{"formula": "orthorhombic Pd4Te", "sg": "Fdd2", "xc": "PBEsol+DMFT at 600 K with a fixed double counting, paramagnetic", "paramagnetic DMFT band gap [eV]": 0.0, "DMFT quasiparticle mass enhancement m*/m_b": 1.10, "DMFT Sommerfeld coefficient C_el/T per formula unit [mJ/(mol K²)]": 7.9, "largest equal-time local moment ⟨m_z²⟩^(1/2) from dynamical mean-field theory (DMFT) [μB]": 0.67, "largest dynamically screened local magnetic moment along a single axis in the paramagnetic phase (DMFT) [μB]": 0.00}
{"formula": "hexagonal Ti3Mn3Ge2Si", "sg": "P-62m", "case": "double counting: fixed, kelvin: 600", "xc": "PBEsol+DMFT at 600 K with a fixed double counting, paramagnetic", "paramagnetic DMFT band gap [eV]": 0.0, "DMFT quasiparticle mass enhancement m*/m_b": 3.10, "DMFT Sommerfeld coefficient C_el/T per formula unit [mJ/(mol K²)]": 84.3, "local magnetic moment at long times in dynamical mean-field theory [μB]": 1.70, "DMFT instantaneous local magnetic moment [μB]": 2.56}
{"formula": "tetragonal Co3Pt", "sg": "P4/mmm", "xc": "r²SCAN+DMFT at 600 K with a fixed double counting, paramagnetic", "paramagnetic DMFT band gap [eV]": 0.0, "largest dynamically screened local magnetic moment along a single axis in the paramagnetic phase (DMFT) [μB]": 0.81}
{"formula": "tetragonal CrGe2", "sg": "I4/mcm", "case": "double counting: fixed, bands: pbesol, kelvin: 600", "xc": "PBEsol+DMFT at 600 K with a fixed double counting, paramagnetic", "paramagnetic DMFT band gap [eV]": 0.0, "DMFT quasiparticle mass enhancement m*/m_b": 1.51, "DMFT Sommerfeld coefficient C_el/T per formula unit [mJ/(mol K²)]": 5.8, "largest dynamically screened local magnetic moment along a single axis in the paramagnetic phase (DMFT) [μB]": 0.54, "largest equal-time local moment ⟨m_z²⟩^(1/2) from dynamical mean-field theory (DMFT) [μB]": 2.08}
{"formula": "Co2PdS4", "sg": "R3m", "case": "u: 10.0, j: 1.3, double counting: fixed, bands: pbesol, kelvin: 600", "xc": "PBEsol+DMFT at 600 K with U = 10 eV, J = 1.3 eV and a fixed double counting, paramagnetic", "paramagnetic DMFT band gap [eV]": 0.0, "DMFT quasiparticle mass enhancement m*/m_b": 1.77, "DMFT Sommerfeld coefficient C_el/T per formula unit [mJ/(mol K²)]": 14.3, "largest dynamically screened local magnetic moment along a single axis in the paramagnetic phase (DMFT) [μB]": 0.94, "largest equal-time local moment ⟨m_z²⟩^(1/2) from dynamical mean-field theory (DMFT) [μB]": 1.76}
{"formula": "tetragonal Mn2AlSn3Si3", "sg": "I4/mmm", "xc": "PBEsol+DMFT at 600 K with a fixed double counting, paramagnetic", "paramagnetic DMFT band gap [eV]": 0.0, "DMFT quasiparticle mass enhancement m*/m_b": 1.19, "DMFT Sommerfeld coefficient C_el/T per formula unit [mJ/(mol K²)]": 10.1, "largest equal-time local moment ⟨m_z²⟩^(1/2) from dynamical mean-field theory (DMFT) [μB]": 1.84, "local magnetic moment at long times in dynamical mean-field theory [μB]": 0.40}
{"formula": "rhombohedral CoRh2", "sg": "R-3m", "xc": "r²SCAN+DMFT at 600 K with a fixed double counting, paramagnetic", "paramagnetic DMFT band gap [eV]": 0.0}
{"formula": "orthorhombic YFe4Si2", "sg": "Pnnm", "case": "double counting: fixed, bands: r2scan, kelvin: 600", "xc": "r²SCAN+DMFT at 600 K with a fixed double counting, paramagnetic", "paramagnetic DMFT band gap [eV]": 0.0, "largest dynamically screened local magnetic moment along a single axis in the paramagnetic phase (DMFT) [μB]": 0.67, "largest equal-time local moment ⟨m_z²⟩^(1/2) from dynamical mean-field theory (DMFT) [μB]": 1.87}
{"formula": "Ca4Ni10H13", "sg": "P4/nmm", "case": "double counting: fixed, bands: pbesol, kelvin: 600", "xc": "PBEsol+DMFT at 600 K with a fixed double counting, paramagnetic", "paramagnetic DMFT band gap [eV]": 0.0, "DMFT quasiparticle mass enhancement m*/m_b": 1.90, "DMFT Sommerfeld coefficient C_el/T per formula unit [mJ/(mol K²)]": 105.2, "largest dynamically screened local magnetic moment along a single axis in the paramagnetic phase (DMFT) [μB]": 0.30, "largest equal-time local moment ⟨m_z²⟩^(1/2) from dynamical mean-field theory (DMFT) [μB]": 1.03}
{"formula": "tetragonal MnFeAl2", "sg": "I4/mmm", "case": "double counting: fixed, bands: pbesol, kelvin: 600", "xc": "PBEsol+DMFT at 600 K with a fixed double counting, paramagnetic", "paramagnetic DMFT band gap [eV]": 0.0, "local magnetic moment at long times in dynamical mean-field theory [μB]": 2.91, "DMFT instantaneous local magnetic moment [μB]": 3.18}
{"formula": "monoclinic V5CrGa3N3", "sg": "C2/m", "case": "u: 5.5, double counting: following, bands: r2scan, kelvin: 600", "xc": "r²SCAN+DMFT at 600 K with U = 5.5 eV, paramagnetic", "paramagnetic DMFT band gap [eV]": 0.0, "largest dynamically screened local magnetic moment along a single axis in the paramagnetic phase (DMFT) [μB]": 1.59, "largest equal-time local moment ⟨m_z²⟩^(1/2) from dynamical mean-field theory (DMFT) [μB]": 2.48}
{"formula": "tetragonal CoNiSi4", "sg": "P4/mmm", "xc": "r²SCAN+DMFT at 600 K with a fixed double counting, paramagnetic", "paramagnetic DMFT band gap [eV]": 0.0, "DMFT quasiparticle mass enhancement m*/m_b": 1.10, "largest equal-time local moment ⟨m_z²⟩^(1/2) from dynamical mean-field theory (DMFT) [μB]": 1.24, "largest dynamically screened local magnetic moment along a single axis in the paramagnetic phase (DMFT) [μB]": 0.00}
{"formula": "trigonal RhGe4", "sg": "P3121", "xc": "r²SCAN+DMFT at 600 K with a fixed double counting, paramagnetic", "paramagnetic DMFT band gap [eV]": 0.0, "DMFT quasiparticle mass enhancement m*/m_b": 1.02, "DMFT Sommerfeld coefficient C_el/T per formula unit [mJ/(mol K²)]": 3.1, "largest equal-time local moment ⟨m_z²⟩^(1/2) from dynamical mean-field theory (DMFT) [μB]": 1.20, "largest dynamically screened local magnetic moment along a single axis in the paramagnetic phase (DMFT) [μB]": 0.02, "observed": "band gap = 0 eV (hexagonal, a metal, no gap)"}
{"formula": "tetragonal Ba2CoN", "sg": "I4/mcm", "case": "double counting: fixed, bands: r2scan, kelvin: 600", "xc": "r²SCAN+DMFT at 600 K with a fixed double counting, paramagnetic", "paramagnetic DMFT band gap [eV]": 0.0, "DMFT quasiparticle mass enhancement m*/m_b": 1.24, "DMFT Sommerfeld coefficient C_el/T per formula unit [mJ/(mol K²)]": 10.1, "largest dynamically screened local magnetic moment along a single axis in the paramagnetic phase (DMFT) [μB]": 0.28, "largest equal-time local moment ⟨m_z²⟩^(1/2) from dynamical mean-field theory (DMFT) [μB]": 1.47}
{"formula": "Heusler Co2MnSi", "sg": "Fm-3m", "case": "double counting: fixed, kelvin: 600", "xc": "r²SCAN+DMFT at 600 K with a fixed double counting, paramagnetic", "paramagnetic DMFT band gap [eV]": 0.0, "largest dynamically screened local magnetic moment along a single axis in the paramagnetic phase (DMFT) [μB]": 3.23, "largest equal-time local moment ⟨m_z²⟩^(1/2) from dynamical mean-field theory (DMFT) [μB]": 3.45, "observed": "Co2MnSi (full-Heusler, Fm-3m): band gap = 0 eV (metallic, no gap)"}
{"formula": "cubic YZrCo4", "sg": "F-43m", "case": "double counting: fixed, bands: pbesol, kelvin: 600", "xc": "PBEsol+DMFT at 600 K with a fixed double counting, paramagnetic", "paramagnetic DMFT band gap [eV]": 0.0, "DMFT quasiparticle mass enhancement m*/m_b": 1.41, "DMFT Sommerfeld coefficient C_el/T per formula unit [mJ/(mol K²)]": 21.1, "largest dynamically screened local magnetic moment along a single axis in the paramagnetic phase (DMFT) [μB]": 0.24, "largest equal-time local moment ⟨m_z²⟩^(1/2) from dynamical mean-field theory (DMFT) [μB]": 1.47}